DFT results

## B3 BeTe, on the r2SCAN+D4 structure
r2SCAN results
remark: of the electrons alone, at long wavelengths
refractive index: 2.63
birefringence: 0.000
experiment: refractive index = 2.65 (at 589 nm)

## cubic perovskite SrGeO3
r2SCAN0 results
remark: of the electrons alone, at long wavelengths
refractive index: 1.93
birefringence: 0.000

## barium nickel tantalum oxide (Ba3NiTa2O9) (space group P-3m1, No. 164)
RPBE results
remark: of the electrons alone, at long wavelengths
refractive index: 2.30
birefringence: 0.0111

## KF (space group Fm-3m), on the r2SCAN structure
r2SCAN with independent particles and r2SCAN's gap, at 589 nm results
refractive index: 1.43
birefringence: 0.000
experiment: refractive index = 1.352 (single crystal, at 589 nm, 298 K)

## barium titanium oxide (BaTi4O9) (space group Pmmn, No. 59)
PBE+D3 results
remark: of the electrons alone, at long wavelengths
refractive index: 2.38
birefringence: 0.0733
experiment: refractive index = 2.44 (orthorhombic, at 589 nm, greatest principal value)

## CaFeSi2O6 hedenbergite
HSEsol results
remark: of the electrons alone, at long wavelengths
refractive index: 1.75
birefringence: 0.0289
experiment: refractive index = 1.73 (hedenbergite, at 589 nm, single value), size of the birefringence = 0.025 (hedenbergite, single crystal, at 589 nm, natural mineral, gamma minus alpha)

## trirutile CoTa2O6
revPBE results
remark: of the electrons alone, at long wavelengths
refractive index: 2.55
birefringence: 0.0890

## strontium gallium oxide (SrGa2O4) (space group P21/c, No. 14)
B3LYP results
remark: of the electrons alone, at long wavelengths
refractive index: 1.74
birefringence: 0.0410

## paraelectric SbSI
PBEsol results
remark: of the electrons alone, at long wavelengths
refractive index: 3.32
birefringence: 0.887
experiment: SbSI (phase not stated): refractive index = 3.8 (single crystal, greatest principal value, typical value)

## kyawthuite (BiSbO4)
PBE0 results
remark: of the electrons alone, at long wavelengths
refractive index: 2.14
birefringence: 0.113

## tetragonal PbWO4
r2SCAN results
remark: of the electrons alone, at long wavelengths
refractive index: 2.13
birefringence: 0.0607
experiment: refractive index = 2.269 (stolzite, at 589 nm), size of the birefringence = 0.08 (stolzite, at 589 nm)

## zircon-type ZrSiO4, on the r2SCAN structure
r2SCAN with independent particles and HSE06's gap, at long wavelengths results
refractive index: 1.89
birefringence: 0.0576
experiment: refractive index = 1.925 (zircon, at 589 nm), size of the birefringence = 0.059 (zircon, high-type zircon)

## orthorhombic PbHfO3 (space group Pbam, No. 55)
HSE06 results
remark: of the electrons alone, at long wavelengths
refractive index: 2.27
birefringence: 0.0370

## BaSi2O5 (space group Pnma)
r2SCAN0 results
remark: of the electrons alone, at long wavelengths
refractive index: 1.58
birefringence: 0.0242
experiment: refractive index = 1.617 (sanbornite (β, orthorhombic), at 589 nm, single value for biaxial crystal)

## zincblende CuI, on the r2SCAN+D4 structure
r2SCAN results
remark: of the electrons alone, at long wavelengths
refractive index: 2.40
birefringence: 0.000
experiment: refractive index = 2.346 (cubic, at 589 nm)

## Ba2TiGe2O8 (space group Cmm2, No. 35), on the r2SCAN+rVV10 structure
r2SCAN results
remark: of the electrons alone, at long wavelengths
refractive index: 1.82
birefringence: 0.0348